Simulation summary

With WC, we obtain for hcp Y(0001) surface (8.4-Å-thick slab) (remark: doubtful: it includes the strain energy of another functional's geometry) a surface energy per unit area of 1.1 J m⁻².
With GGA-PBE, we obtain for orthorhombic Ba1 Ca1 O6 Zr2(100) surface (Imm2) (5.9-Å-thick slab) (remark: doubtful: the cells may differ in a second way, such as a distortion that only some of them made, so their differences needn't come from the stated change) a surface energy per unit area of 0.8 J m⁻².
Calculations on the (11-20) surface of O3-type NaCrS2 (R-3m) (5.3 Å film) with GGA-PBEsol yield a surface energy per unit area of 0.8 J m⁻².
With MACE-MPA-0+D3(BJ) (machine-learned potential), we obtain for the (110) facet of thortveitite (Sc$_2$Si$_2$O$_7$) (C2/m) (15.4-Å-thick slab) a surface energy per unit area of 1.2 J m⁻².
Calculations on the (11-20) surface of MoP (P-6m2) (11.2 Å film) with PET-OMat-S (machine-learned potential) yield a surface energy per unit area of 2.3 J m⁻².
Experiment gives Cu (Fm-3m) a mean surface energy of 1.7 J/m² (approximate, solid-vapour). Calculations on the (0001) surface of 4H-Cu (P63/mmc) (6.2 Å film) with EAM (force field) yield a surface energy per unit area of 1.2 J m⁻².
When Ag (Fm-3m) is measured, the mean surface energy is 1.14 J/m² (crystal-vapor). With rev-vdW-DF2, we obtain for the (001) surface of Ag (Fm-3m) (18.2 Å film) (remark: doubtful: it includes the strain energy of another functional's geometry) a surface energy per unit area of 1.1 J m⁻².
Calculations on rhombohedral Al4 As1 P2 Sb1(11-20) surface (R3m) (4.1-Å-thick slab) with r2SCAN+D3(BJ) (remark: doubtful: it includes the strain energy of another functional's geometry) yield a surface energy per unit area of 0.7 J m⁻².
With DFT-LDA, we obtain for the (11-20) surface of GaN (R-3m) (9.4 Å film) (remark: doubtful: it includes the strain energy of another functional's geometry) a surface energy per unit area of 1.9 J m⁻².
Calculations on trigonal C2 Si1 V1(11-20) surface (P3m1) (4.7-Å-thick slab) with MACE-MPA-0 (machine-learned potential) yield a surface energy per unit area of 2.0 J m⁻².
With GGA-PBE, we obtain for tetragonal Ge1 Pb4 Si1(101) surface (P4/mmm) (16.6-Å-thick slab) a surface energy per unit area of 0.4 J m⁻².
Calculations on the (11-20) surface of PbSnSSe (P3m1) (6.2 Å film) with r²SCAN (remark: doubtful: it includes the strain energy of another functional's geometry) yield a surface energy per unit area of 0.3 J m⁻².
With rVV10, we obtain for the (010) surface of Na2PtO2 (Immm) (7.0 Å film) (remark: doubtful: it includes the strain energy of another functional's geometry) a surface energy per unit area of 0.9 J m⁻².
Calculations on the (001) facet of altaite (PbTe) (16.1-Å-thick slab) with PET-OMAD-S (machine-learned potential) yield a surface energy per unit area of 0.2 J m⁻².
Calculations on orthorhombic As1 Mo2 P1(010) surface (Pmc2$_1$) (19.2-Å-thick slab) with DFT-LDA (remark: doubtful: it includes the strain energy of another functional's geometry) yield a surface energy per unit area of 2.6 J m⁻².
With PET-OMAD-S (machine-learned potential), we obtain for cubic Li1 Pt1 Sc2(110) surface (Fm-3m) (4.6-Å-thick slab) a surface energy per unit area of 1.2 J m⁻².
Calculations on the (11-20) surface of AuAg3 (R-3m) (4.3 Å film) with GGA-PBEsol yield a surface energy per unit area of 1.2 J m⁻².
With GGA-PBEsol, we obtain for the (111) surface of L12 Au3Ni (Pm-3m) (6.9 Å film) a surface energy per unit area of 1.1 J m⁻².
With DFT-LDA, we obtain for orthorhombic Si1 Ti1(100) surface (Cmmm) (9.0-Å-thick slab) (remark: doubtful: it includes the strain energy of another functional's geometry) a surface energy per unit area of 2.0 J m⁻².
Calculations on tetragonal As2 Bi3 Ga1 In4(100) surface (I-4m2) (9.2-Å-thick slab) with DFT-LDA (remark: doubtful: it includes the strain energy of another functional's geometry) yield a surface energy per unit area of 0.4 J m⁻².
With PET-OMat-S (machine-learned potential), we obtain for monoclinic Al2 As1 Sb1(010) surface (Cm) (5.3-Å-thick slab) a surface energy per unit area of 0.2 J m⁻².
Calculations on monoclinic N6 Ti5 Zr1(010) surface (C2/m) (9.2-Å-thick slab) with DFT-LDA (remark: doubtful: it includes the strain energy of another functional's geometry) yield a surface energy per unit area of 3.2 J m⁻².
With GGA-PBEsol, we obtain for the (11-20) surface of WMoN2 (P-6m2) (4.3 Å film) a surface energy per unit area of 2.3 J m⁻².
With EAM (force field), we obtain for trigonal Ag1 Al1 Cu1(11-20) surface (P3m1) (7.0-Å-thick slab) a surface energy per unit area of 1.3 J m⁻².
With r²SCAN, we obtain for tetragonal Ni1 Pt1 Ru2(110) surface (P4mm) (3.8-Å-thick slab) (remark: doubtful: it includes the strain energy of another functional's geometry) a surface energy per unit area of 2.6 J m⁻².
With r²SCAN, we obtain for the (100) surface of RuNi2Al3 (Cmmm) (6.1 Å film) a surface energy per unit area of 2.1 J m⁻².
With GGA-PBE, we obtain for monoclinic Mg1 O3 Si1(001) surface (C2/m) (5.6-Å-thick slab) a surface energy per unit area of 1.2 J m⁻².
Calculations on monoclinic C6 Hf5 Ti1(100) surface (C2/m) (14.5-Å-thick slab) with GGA-PBEsol yield a surface energy per unit area of 3.8 J m⁻².
With SevenNet-0 (machine-learned potential), we obtain for B2 MnPd(110) surface (Pm-3m) (17.4-Å-thick slab) (remark: not the ground state) a surface energy per unit area of 1.1 J m⁻².
With r²SCAN, we obtain for half-Heusler YAuPb(110) surface (9.5-Å-thick slab) (remark: doubtful: it includes the strain energy of another functional's geometry) a surface energy per unit area of 1.1 J m⁻².
Calculations on orthorhombic Co1 Pd1(100) surface (Pmmn) (7.9-Å-thick slab) with r²SCAN (remark: doubtful: it includes the strain energy of another functional's geometry) yield a surface energy per unit area of 1.8 J m⁻².
With rev-vdW-DF2, we obtain for the (0001) surface of Ir2ZnSi2 (P-3m1) (11.0 Å film) (remark: doubtful: it includes the strain energy of another functional's geometry) a surface energy per unit area of 1.5 J m⁻².